## α-AlF₃(011̄2) decorated with a single added AlF₃ unit, reaction Al* + 3 F* + Hdmae(g) → AlF2(dmae)(g) + HF(g) (dmae = 2-dimethylaminoethoxide) at the added Al atom (originally bonded to 5 F), periodic surface cell, 1.92 nm² in area
HSE06-D3(BJ)//r2SCAN+rVV10 results
remark: r2SCAN+rVV10 missed its lab check on which materials etch
overall reaction energy per atom removed: 2.31 eV